Formula  Symmetry  System  Theory  Result
Ca₃Ag₇Zn₂  C2/m  -  optPBE-vdW  density of electronic states g(E) within roughly 0.4 eV on either side of the Fermi level 0.488 states/eV per atom
tetradymite-type Bi₂Te₂Se  -  Sc(Bi), 1 out of 14  rVV10  substitution energy E_sub -2.6 eV